Simulation summary

r2SCAN+SOC gives Ba₄Zn₂In [R-3m, #166] a density of states within about 0.2 eV of the Fermi level of 0.851 states/eV per atom.
DFT-PBEsol gives the neutral Cuᵢ defect in Mg₂VIn₃S₈ [R-3m, #166] (relative to the pure elements, supercell of 28 atoms) a formation energy of 0.3 eV.
BLYP predicts that CdCu₂O₃ [P2/m, #10] has a volume of 13 Å³ per atom.
DFT-HSE06 gives the neutral v_{Cu} defect in CuAsSe [Pnma, #62] (24-atom simulation cell) a density of states within about 0.4 eV of the Fermi level of 0.173 states/eV per atom.